Simulation summary

crystal & space group & method & shear modulus μ [GPa] & tensile modulus [GPa] \\
\hline
HfTi2AlN & Cmcm & DFT-r2SCAN & 115 & 276 \\
tetragonal In4 Li1 Zr3 & I4/mmm & DFT-PBEsol & 49 & 125 \\
tetragonal Cu2 K1 Se2 & I4/mmm & DFT-r2SCAN & 16 & 42 \\
monoclinic O23 Pb8 Ti8 & Pm & DFT-r2SCAN & 38 & 94 \\
orthorhombic B1 Ni2 Pt1 & Cmcm & DFT-r2SCAN & 67 & 184 \\
triclinic O5 Sc2 V1 & P1 & DFT-r2SCAN & 78 & 204 \\
delafossite CuCrO$_{2}$ & - & r²SCAN+U & 61 & 164 \\
orthorhombic Cl1 O1 V1 & Pmmn & r²SCAN+U+rVV10 & 29 & 72 \\
rhombohedral In3 O6 V1 & R$\bar{3}$ & DFT-r2SCAN & 67 & 179 \\
cubic Ba2 Ca1 Ir1 O6 & Fm$\bar{3}$m & DFT-r2SCAN & 66 & 168 \\
β′-As$_{2}$Te$_{3}$ & - & r²SCAN+D4 & 18 & 44 \\
orthorhombic Mo1 O12 Te3 Y2 & Pnma & r²SCAN+rVV10 & 43 & 107 \\